Computed values

According to RPBE ΔSCF on r2SCAN+rVV10 geometries, a surface Ni atom (bonded to 4 Si, and to O of the adsorbate; 0.1 Å above the adsorbate-free surface's top heavy atom) beside intact adsorbed EtCOOH on bare NiSi(010), in the setting Pnma, whose b is the shortest axis (coverage 0.89 per nm²) (remark: its lab check passed, but had no case like this; the thin slab distorts; the surface is metastable, as it has a lower form; at best metastable, as a reacted form is lower; a bond of the surface opens) has a core-level Ni 2p3/2 binding-energy shift (relative to the substrate's own line) of -0.90 eV. According to PBEsol ΔSCF on r2SCAN+rVV10 geometries, a surface Ni atom (bonded to 9 Ni; level with the surface's top heavy atom; one of 16 alike) of bare Ni(111) (remark: about the mean of a spin-split line) has a core-level Ni 2p3/2 binding-energy shift (relative to the substrate's own line) of -0.36 eV.